Computed values

w-AlN:In with In at 41.7% of cation sites, stress-free, one quasi-random Al28In20N48 cell, single domain by LDA (remark: the same calculation in r2SCAN+rVV10 missed its lab check) → d33 6.1 pm/V, d31 -2.9 pm/V, d15 -5.4 pm/V, clamped-film piezoelectric coefficient d33,f along c 4.13 pm/V
pristine Co(0001), surface Co atom (bonded to 9 Co, and to F of the adsorbate; 0.1 Å above the adsorbate-free surface's top heavy atom; one of 7 alike) beside reacted SF6 (split into F4S (on Co) and 2 × F (on Co)), coverage 1.19 per nm² by r2SCAN on r2SCAN+rVV10 geometries (remark: other products may be lower) → ground-state partial charge on Co from Bader analysis 0.18 e, net Bader charge of the core-ionized cobalt atom, core-hole charge included 0.05 e, site-resolved Co spin moment in the electronic ground state 1.93 μB, Co local magnetic moment (spin part, with core hole) 0.59 μB